Simulation summary

When the reaction O-H* + Ru(tmm)(CO)3 → O-Ru(CO)3(tmm·H)* (Ru(tmm)(CO)3 = tricarbonyl(trimethylenemethane)ruthenium) at a full inhibitor layer of trimethoxy(propyl)silane (bound by Si(nPr)(OMe)3 + H* → SiC5H13O2* + CH4O; 2.8 per nm²), less one molecule per cell, on amorphous SiO2 with 4.1 OH per nm² (1.45 nm² cell, gas at 10 Pa) is calculated with transition-state theory on HSE06-D3(BJ)//r²SCAN+rVV10 (remark: not checked against measurements; an unconfirmed saddle; one patch of a glass that a learned potential made; the product can fall back, so it assumes a further step that takes 1 s; the slab has a lower form; with estimated vibrations), the base-10 logarithm of the per-site net rate in s⁻¹ at 150 °C, assuming no competing reactions is -13.0, the base-10 logarithm of the per-site net rate in s⁻¹ at 250 °C, assuming no competing reactions is -13.2 and the base-10 logarithm of the per-site net rate in s⁻¹ at 350 °C, assuming no competing reactions is -13.4.

We ran RPBE//rev-vdW-DF2 on the reaction AlH(CH3)2Br* → AlH(CH3)2* + Br* on Al-terminated Al3Ta(110) (remark: this method puts whole depositions too far uphill) and found that its surface reaction energy ΔE, each adsorbate in its own cell is -0.11 eV.

We ran DLPNO-CCSD(T)/CBS//B3LYP-D4 plus ωB97M-V/SMD solvation on the B-O hydrolysis step in the dissolution of borosilicate glass by liquid water (cluster model BF₂-OSi(OH)₃) (neat H₂O, associative path, 3 added explicit H₂O) (remark: this method missed its lab check) and found that its Gibbs free energy of activation ΔG‡ at 25 °C for the greatest climb from the reactants or any previously reached minimum is 42.6 kJ/mol and its log10 of the per-bond transition state theory rate in s⁻¹ at 25 °C in pure H2O is 5.3.

When a C atom (bonded to 2 O and C) of intact adsorbed EtCOOH on bare Ir(111) slab (surface coverage 0.98 nm⁻²) is calculated with r²SCAN on r²SCAN+rVV10 geometries, the ground-state partial charge on C from Bader analysis is 1.57 e, the Bader charge of C with the core hole (hole charge included) is 0.36 e and the adsorbate Bader electron gain in the core-hole state (overstates charge transfer) is 0.85.

When a substrate-free layer, 1.04 nm thick, parallel to the (100) plane of ruthenium aluminide (Pm3̄m) (7-atomic-layer slab, Al termination on both surfaces, ordered H overlayer adsorbed on the upper one at a coverage of 5.6 atoms/nm²) is calculated with r²SCAN (remark: not checked against measurements), the adsorption energy per H atom relative to ½ H₂ (negative = bound, no ZPE) is 0.00 eV.

We ran r²SCAN on N_O–Hᵢ in ferroelectric orthorhombic hafnia (most favourable atomic arrangement for each defect charge) (remark: not checked against measurements) and found that its (2+/0) CTL above the VBM is 0.68 eV, its pressure coefficient of the (+2/0) charge transition level with respect to the valence band edge is -13 meV/GPa and its pressure coefficient of the energy separation from the (+2/0) level up to the CBM is 25 meV/GPa.

We ran LAK on r²SCAN geometries on S-substituted InAs (F-43m, 3.7% S occupancy on the As site, 6.6×10²⁰ cm⁻³) (periodically arranged neutral impurities, cell dimensions from r2SCAN+rVV10 for the undoped crystal, no spin-orbit interaction) (remark: the same calculation in HSE06 missed its lab check) and found that its calculated bandgap shift of the undoped host with the same number of added electrons and a uniform compensating background is -0.008 eV.

We ran ωB97M-V/SMD//B3LYP-D4 with no outer waters on [FeCl₃(H₂O)₂]⁻(aq) (trigonal bipyramidal, quintet) and found that its orbital energy of the HOMO is -8.359 eV, its E(LUMO) (may correspond to a diffuse state) is 0.637 eV, its solvation free energy (continuum model) is -242.3 kJ/mol and its μ (center-of-mass origin) is 3.77 D.

We ran PBEsol ΔSCF on r²SCAN+rVV10 geometries on a surface Mo atom (bonded to 2 O and 10 Mo, and to I of the adsorbate; 1.2 Å below the adsorbate-free surface's top heavy atom; one of 2 alike) beside intact adsorbed HfI4 on p(2×1)-O/Mo(110) (0.5 ML, threefold hollow) (surface coverage 0.89 nm⁻²) (remark: its lab check passed, but had no case like this) and found that its Mo 3d5/2 core-electron binding energy (CEBE) from E_F on a scale anchored to one measured line is 228.14 eV and its Mo 3d5/2 CLS relative to the substrate component is 0.24 eV.

We ran HSE on Au₃Cd (Pm3̄m) (relaxed using the r2SCAN functional) and found that its ballistic conductance per unit area across the (001) plane is 0.823 ×10¹⁵ S/m², its ballistic conductance per unit area across the (110) plane is 0.869 ×10¹⁵ S/m² and its ballistic conductance per unit area across the (111) plane is 0.841 ×10¹⁵ S/m².

We ran r²SCAN+rVV10 on single Sb atom on unsupported 1H-phase WSe₂ monolayer with a W vacancy and three of the Se atoms bonded to it also missing, cut from the upper face (at the site where it settles coming from above) and found that its Bader charge of Sb is 0.19 e, its m_Hirshfeld(Sb) is 0.03 μB, its spin moment of the whole cell (N↑ − N↓) is 1 μB and its d_min(Sb–W) is 2.73 angstrom.

We ran r²SCAN+rVV10 on rutile-type TiO₂ with 1 substitutional Ba on the Ti sublattice and 1 vacancy on the O sublattice per 8-formula-unit cell (space group Cm, lowest-energy configuration sampled, fully relaxed at zero pressure, a ≤ b in the parent rutile frame) (remark: not checked against measurements; the rutile cell is partly reconstructed) and found that its unit cell parameter a is 5.034 angstrom, its lattice constant b is 5.034 angstrom, its lattice parameter c is 2.991 angstrom, its V_f.u. is 37.00 Å3 and its maximum deviation of the cell angles from 90° is 12.3 °.

We ran PBEsol (partly with r²SCAN force constants) + T-matrix and Boltzmann transport on a Nb_In center in indium gallium zinc oxide (R3m) (modeled as ordered, q = +2 defects at 1E20/cm³, no phonon scattering by electrons or holes) (remark: the same calculation in r2SCAN missed its lab check on dopants that give free carriers; the defect's scattering is probably a little low; the change in the bonds probably reaches beyond the atoms calculated; the real, disordered material conducts heat much less well) and found that its average phonon-defect relaxation rate 1/τ at 0.5 THz, force-constant change only is 0.030 ns⁻¹, its average phonon-defect relaxation rate 1/τ at 1 THz, force-constant change only is 0.43 ns⁻¹, its average phonon-defect relaxation rate 1/τ at 1.5 THz, force-constant change only is 3.8 ns⁻¹, its average phonon-defect relaxation rate 1/τ at 2 THz, force-constant change only is 39 ns⁻¹, its average phonon-defect relaxation rate 1/τ at 3 THz, force-constant change only is 72 ns⁻¹ and its average phonon-defect relaxation rate 1/τ at 4 THz, force-constant change only is 80 ns⁻¹.

We ran PBEsol ΔSCF on HSE06 geometries on an N atom (bonded to 2 Si at 1.62 Å with an angle of 128°; 3.5 Å from the defect's centre; 3.7 Å into the amorphous Si3N4 from the interface) at an N vacancy (charge -1; 5.8 Å into the amorphous Si3N4 from the interface) in a stack of SiO2 on Si3N4 (remark: atoms' shifts narrowly missed their lab check; one small model of the interface) and found that its change in the same atom's N 1s binding energy on introducing the defect is -2.57 eV, its N 1s ΔBE, initial-state part (with defect minus without, same atom) is -2.43 eV and its contribution of final-state screening to the nitrogen 1s XPS shift compared with the same atom without the defect is -0.14 eV.

We ran vdW-DF2 on bare Cu(100) with adsorbed AlMe2Cl (molecular adsorbate, areal density 0.99 nm⁻²) (remark: the same calculation in r2SCAN+rVV10 missed its lab check) and found that its adsorption energy referenced to half a gas-phase [AlMe2Cl]2 molecule is -0.10 eV.

We ran r²SCAN-D4/SMD//B3LYP-D4 on HCl-mediated Al–N bond scission in aqueous [Al(OH)₃–NH₂]⁻ (cluster model for AlN in alkaline media) (1 M pre-complexed etchant, +3 explicit H2O, new metal-ligand bond forms first) (remark: this method missed its lab check; includes the metal's uptake of water; the metal may hold too few waters) and found that its ΔG of the reactant complex vs. separated reactants (25 °C) is -108.8 kJ/mol, its relative Gibbs energy of TS1 (Al-Cl formation, 25 °C, separated reactants taken as zero) is -98.5 kJ/mol, its Gibbs free energy of the intermediate (bond intact, new non-water ligand on the metal) relative to the separated reactants at 25 °C is -105.4 kJ/mol, its Gibbs free energy of TS2 (Al–N bond cleavage) relative to the separated reactants at 25 °C is -66.6 kJ/mol and its relative Gibbs energy of the post-reaction complex (25 °C, separated reactants as zero) is -88.6 kJ/mol.

When an Asᵢ center in sapphire (aluminum oxide) is calculated with HSE (remark: a lower state may be missing; the guest may have taken a host atom's site; the host's gap may be too narrow; this method missed its lab check), the (1-/3-) CTL above the VBM is 5.92 eV and the (1-/3-) CTL below the CBM is 2.19 eV.

When La,P-codoped polar orthorhombic Hf₀.₅Zr₀.₅O₂ (Pca2₁) with 6.25% La and 6.25% P on the cation sites (stress-free, one Hf₁₄Zr₁₄La₂P₂O₆₄ SQS, monodomain, 1 = long axis, 3 = polarization direction with fluorite as the nonpolar reference) is calculated with r²SCAN (remark: not checked against measurements; the polar phase is strongly distorted; a more distorted form of the stress-free polar phase is lower), the piezoelectric tensor element e31 is 1.01 C/m2, the piezoelectric tensor element e32 is -3.33 C/m2, the piezoelectric tensor element e15 is 0.20 C/m2 and the piezoelectric tensor element e24 is 0.27 C/m2.

We ran ωB97M-V//ωB97X-D3(BJ) on the gas-phase dissociation HfMeF2⁺ → HfF2 + CH3⁺ (remark: not checked against measurements; the spin-orbit correction may lower a closed shell slightly too much) and found that its 0 K dissociation energy is 5.42 eV.

When filled skutterudite SrRu₄Sb₁₂ (relaxed using the r2SCAN functional) is calculated with PBEsol + Boltzmann transport with a constant mean free path (remark: the same calculation in r2SCAN missed its lab check; may not be converged), the apparent charge-carrier density from the modulus of the mean Hall constant at 295 K is 0.548 ×10²² cm⁻³ and the Hall mobility per nm of mean free path at 295 K is 2.29 cm2/V·s.

When the reaction MoCl4* → MoCl3* + Cl* (further dissociation; following MoCl5 → MoCl4* + Cl*; the grafted Mo is bonded to seven Co of the surface) on clean cobalt (0001) surface (0.84 nm² simulation cell) is calculated with rev-vdW-DF2//r²SCAN+rVV10 (remark: not checked against measurements; its electronic state is in doubt), the forward reaction barrier, E_a,fwd is 0.22 eV, the barrier for the reverse reaction is -0.03 eV and the energetic span δE, max(E_j − E_i) with state j after state i is 0.25 eV.

We ran r²SCAN with HSE06 band edges on a Na_Ba center in tetragonal perovskite BTO (atoms exchanged with reservoirs of the pure elements) (remark: the perfect host is probably unstable at 0 K; not checked against measurements) and found that its E_form (E_F at midgap) is 3.85 eV and its stable charge state q at midgap E_F is -1 e.

When an O atom (bonded to 3 Ga; 3.25 Å from the defect) at an O vacancy (charge +2; the missing O was bonded to 3 Ga; nearest metals Ga at 2.4 Å, Ga at 2.4 Å, Ga at 3.0 Å, Ga at 3.2 Å and Ga at 3.5 Å) in a-Ga₂O₃ is calculated with r²SCAN (remark: such values missed their lab check; a learned potential made the glass; includes a lasting rearrangement of the glass), the NQCC C_Q for ¹⁷O is 5.55 MHz and the quadrupole asymmetry parameter η is 0.41.

When SiHI₂ adsorbed on tetragonal MoSi₂(110) with mixed Mo/Si termination is calculated with rev-vdW-DF2 (remark: this method missed its lab check; some starts fell apart, so it may be short-lived), the formation energy E_f with respect to gaseous HI, SiH₄ and H₂ is -3.95 eV.

When Ca₅Au₃ (I4/mcm) (relaxed using the r2SCAN functional) is calculated with LAK, the ρλ along the a axis at constant λ is 22.7 ×10⁻¹⁶ Ω m², the (ρ₀λ)_c, constant mean free path is 24.3 ×10⁻¹⁶ Ω m² and the ρ·λ (constant-MFP model, with ρ taken as 3/Tr σ) is 23.2 ×10⁻¹⁶ Ω m².

When the reaction Li(CO)* + F* → Li vacancy + LiF(CO)(g) at a top Li atom (originally bonded to 5 F) on LiF(100) (1.18 nm² cell) is calculated with ωB97M-V//r²SCAN+rVV10 (remark: not checked against measurements), the ΔE_des of the etch product is 3.94 eV.

When CHCHCHC on Al/Ir-terminated IrAl(110) is calculated with r²SCAN+rVV10//rev-vdW-DF2 (remark: the same calculation in rev-vdW-DF2 missed its lab check), the formation energy relative to CH₄(g) and H₂(g) is 5.30 eV.

When an O atom (bonded to 1 In and 3 Zn; 3.32 Å from the defect) at interstitial H (charge -1; as a hydroxyl; nearest metals In at 2.6 Å, Zn at 2.7 Å, In at 2.8 Å, Zn at 2.8 Å and Zn at 2.9 Å) in amorphous InZnO_x (In/Zn = 1/2) is calculated with r²SCAN (remark: not checked against measurements; a learned potential made the glass; metals trap two of the electrons, and in HSE06 such forms are almost never as stable as charge +1; includes a lasting rearrangement of the glass; without the cell's charged background, about 0.2 eV higher per unit of positive charge; with the core hole its sign may differ), the O 1s binding energy shift without final-state effects, relative to the O average in the defect-free film is 0.43 eV and the O 1s binding energy shift in the initial-state approximation, relative to the same atom without the defect is 0.01 eV.

When the reaction B-O + H2 → B-H + H-O of one molecule with one B-O bond in BPSG dielectric containing three boron and two phosphorus atoms per 14 silicon atoms (represented by Si₂₈B₆P₄O₇₅) (for cleavage of one typical 1.35 Å bond between the B under attack (bound to 3 O) and the departing O (bound to 1 B and 1 Si, bond angle 142°)) is calculated with r²SCAN+rVV10 (remark: not checked against measurements; the glass is a bond-switching model), the relative energy ΔE of the reactant complex (free gas + empty glass = 0) is -0.10 eV.

We ran rev-vdW-DF2 on cyclo[C(CH₂CH₃)CH₂CH₂CH₂CH₂CH₂]* → cyclo[C(CH₂CH₃)CH₂CH₂CH₂CH₂CH]* + H* on Ru(101̄5) (remark: this method missed its lab check) and found that its forward activation barrier from the adsorbed reactant is 0.21 eV.

We ran transition-state theory on r²SCAN+rVV10 on the reaction C2H4(g) → C2H4* (addition to dangling bonds; one C atom bonds to the bare site) at a bare C atom at a step's edge on otherwise H-terminated 4H-SiC(0001) with bilayer steps (H adsorbed on a neighbouring C atom, 2.62 nm² slab cell) (remark: this method missed its lab check on barriers) and found that its common logarithm of the barrier-crossing frequency per free site, in s⁻¹, from the gas at 1 Torr and 1100 °C is 1.8, its common logarithm of the barrier-crossing frequency per free site, in s⁻¹, from the gas at 1 Torr and 1350 °C is 2.0 and its common logarithm of the barrier-crossing frequency per free site, in s⁻¹, from the gas at 1 Torr and 1600 °C is 2.2.

When the aqueous cleavage of the Ge-Sn bond of GeH2(OH)-SnH3 (a cluster model of GeSn) by HF (3 further explicit waters, etchant at 1 mol/L, associative path) is calculated with ωB97M-V/SMD//B3LYP-D4 (remark: this method missed its lab check), the relative electronic energy of the pre-reactive complex (separated reactants set to zero) is -34.1 kJ/mol, the electronic energy of TS1 (Ge–F bond formation and 4 H transfers) relative to the separated reactants is 11.9 kJ/mol, the electronic energy of the first intermediate (adduct) relative to the separated reactants is -49.0 kJ/mol, the relative electronic energy of transition state 2 (Ge-Sn scission and H transfer, separated reactants as zero) is 66.2 kJ/mol, the electronic energy of the bond-cleaved second intermediate (new substituent at the center) measured from the reactants at infinite separation is 49.7 kJ/mol and the ΔE(TS3, H transfer) relative to isolated reactants is 74.8 kJ/mol.